Sr$_2$ZnSb$_2$ (#72), Sb-site Te, 1 out of 12; PBEsol (remark: doubtful: it relaxed to a cell whose proportions differ from the given one's by over 8%); density of states within about 0.4 eV of the Fermi energy: 0.178 states/eV per atom
Sc$_2$V$_3$O$_8$ (#12); TM; density of states within about 0.4 eV of the Fermi energy: 0.293 states/eV per atom; spin polarization near E$_F$: 90.48 %; maximum local spin moment: 1.592 Bohr magnetons
YSc2Al (P4/mmm), neutral Sc-on-Al antisite, 32-atom cell; r2SCAN; density of states within about 0.4 eV of the Fermi energy: 1.209 states/eV per atom
Sc$_2$MoAl$_3$ (#166), Sc-site Hf, 1 out of 16; r2SCAN; density of states within about 0.4 eV of the Fermi energy: 0.665 states/eV per atom
ScZrBi (#139); r2SCAN; density of states within about 0.4 eV of the Fermi energy: 0.921 states/eV per atom
Sc$_2$IrCu (#225), neutral missing Sc atom, periodic cell with 32 atoms; vdW-DF3-opt2; density of states within about 0.4 eV of the Fermi energy: 0.616 states/eV per atom
Zr$_6$NbMoC$_8$ (#12); optB88-vdW; density of states within about 0.4 eV of the Fermi energy: 0.264 states/eV per atom
CuIn$_2$Bi$_2$ (#15); SOGGA (remark: doubtful); density of states within about 0.4 eV of the Fermi energy: 0.382 states/eV per atom
FeNi$_4$Zn$_3$ (#123); MS1; density of states within about 0.4 eV of the Fermi energy: 0.436 states/eV per atom; spin polarization near E$_F$: -23.64 %; maximum local spin moment: 3.018 Bohr magnetons
Mg3RhAg2 (P4/mmm), Mn substituting for Mg (13-fold site), 1 in 12; r2SCAN; density of states within about 0.4 eV of the Fermi energy: 0.299 states/eV per atom; spin polarization near E$_F$: 1.53 %; net magnetic moment of the simulation cell (spin only): 4.222 Bohr magnetons; maximum local spin moment: 4.142 Bohr magnetons
bcc Li; WC; density of states within about 0.4 eV of the Fermi energy: 0.469 states/eV per atom
ZrPdNiSn (F-43m), Hf substituting for Zr, 1 in 8; r2SCAN; density of states within about 0.4 eV of the Fermi energy: 0.474 states/eV per atom
BaSrPt$_2$Ga$_2$ (#164), Ba-site K, 1 out of 4; PBEsol; density of states within about 0.4 eV of the Fermi energy: 0.599 states/eV per atom
Zr$_4$InC$_2$Se (#187); TM; density of states within about 0.4 eV of the Fermi energy: 0.254 states/eV per atom
Ti3Mo2Si3 (Amm2); WC; density of states within about 0.4 eV of the Fermi energy: 0.761 states/eV per atom
Mg$_4$LaY (#216), Y-site Hf, 1 out of 8; r2SCAN+SOC; density of states within about 0.4 eV of the Fermi energy: 0.940 states/eV per atom
In$_3$Sn$_4$ (#139); AM05; density of states within about 0.4 eV of the Fermi energy: 0.491 states/eV per atom
PtPd$_4$Se$_8$ (#166), Pd-site Mo (site 1 of 2), Mo doping level: 25%; r2SCAN; density of states within about 0.4 eV of the Fermi energy: 0.518 states/eV per atom
Mg$_4$NiCu$_2$ (#166); r2SCAN; density of states within about 0.4 eV of the Fermi energy: 0.368 states/eV per atom
Hf$_2$Ge (#140); PBEsol; density of states within about 0.4 eV of the Fermi energy: 0.445 states/eV per atom
Pd$_2$Au$_3$Cu (#12), Pd-site Cd (site 1 of 3), 1 out of 12; HSE06; density of states within about 0.4 eV of the Fermi energy: 0.254 states/eV per atom
TiTa$_2$Ru$_6$Al$_3$ (#164); PBEsol; density of states within about 0.4 eV of the Fermi energy: 0.477 states/eV per atom
B2 TiRu, Ti-site Mn, Mn doping level: 25%; r2SCAN; density of states within about 0.4 eV of the Fermi energy: 0.409 states/eV per atom; spin polarization near E$_F$: 45.09 %; net magnetic moment of the simulation cell (spin only): 3.45 Bohr magnetons; maximum local spin moment: 3.623 Bohr magnetons
LaTiO3 (R-3c); r2SCAN+D3(BJ); density of states within about 0.4 eV of the Fermi energy: 0.471 states/eV per atom
Sc2Ni6B (Fm-3m); mBEEF (remark: doubtful: the average over energy may be far from the value at the Fermi level itself, and can even change the other way); density of states within about 0.4 eV of the Fermi energy: 0.461 states/eV per atom
Sc$_5$CuZn$_4$ (#123), neutral Cu-on-Sc antisite (site 3 of 3), periodic cell with 40 atoms; r2SCAN; density of states within about 0.4 eV of the Fermi energy: 0.711 states/eV per atom
Sc$_{12}$TiAl$_3$ (#123), neutral Al interstitial, periodic cell with 32 atoms; HSE06; density of states within about 0.4 eV of the Fermi energy: 0.891 states/eV per atom
SrPdSn3 (I4mm); PBEsol; density of states within about 0.4 eV of the Fermi energy: 0.328 states/eV per atom
Mn$_7$Co (#225), Co-site Ni, 1 out of 4; PBEsol; density of states within about 0.4 eV of the Fermi energy: 1.397 states/eV per atom; spin polarization near E$_F$: 0.03 %
A15 V$_3$Pd, vanadium-site Hf, 1 out of 24; HISS; density of states within about 0.4 eV of the Fermi energy: 0.613 states/eV per atom
Ni$_2$Ge (#194), Ge-site Ta, Ta doping level: 25%; LDA; density of states within about 0.4 eV of the Fermi energy: 0.624 states/eV per atom
AlB2-type YSi$_2$, Si-site Cu, 1 out of 16; r2SCAN; density of states within about 0.4 eV of the Fermi energy: 0.447 states/eV per atom